Calculated properties

Calculations on LaAsTe (P4/nmm) with PBEsol yield a formation enthalpy of -1.25 eV per atom. Calculations on K2NiF4-type Rb2MgF4 (I4/mmm) (+1% uniaxial strain along [100]) with MACE-MPA-0 (machine-learned potential) yield a mean atomic volume of 17.2 A^3/atom. With evGW0@PBEsol, we obtain for Mg2HgBeSe4 (R3m) a calculated smallest direct gap of 1.652 eV. With CAM-B3LYP, we obtain for Cd2ZnO3 (Cmc21) (remark: doubtful: it includes the strain energy of another functional's geometry) a mixing enthalpy with respect to P63mc ZnO and P63mc CdO of 5.388 meV/atom. Calculations on CaAl2Se4 (I-4) with r2SCAN yield a me* of 0.26 m0. Calculations on In2Ga5As7 (I-4m2) with r2SCAN yield a D_calc of 5.379 g/cm^3, an average distance from each atom to its closest neighbor of 2.489 Å, a unit-cell edge length a of 4.091 Å, a c lattice constant of 40.68 Å and a ⟨d⟩ from the As site to its 4 NNs of 2.510 Å. Calculations on In2Au2Ba (I4/mmm) with HSE12s yield a C33 of 75.55 GPa, a C44 of 27.81 GPa, a ν (Hill average) of 0.341, a longitudinal wave velocity of the polycrystalline aggregate of 2.889 km s⁻¹, a transverse sound velocity vt of the polycrystalline aggregate of 1.419 km s⁻¹ and a Debye temperature from elastic constants of 158.9 K. Calculations on TaRhPdAg (Pmmm) with PET-MAD-S 1.6 (machine-learned potential) yield a formation enthalpy of -0.14 eV per atom.